First-principles data

PET-OMat-S (machine-learned potential) gives Mg2La4TlGaN2 in I4/mmm (remark: doubtful: the cell and its end members may not have kept one structure) an E_mix (ref. MgLa2TlN and MgLa2GaN, both P4/mmm) of 3.565 meV atom⁻¹.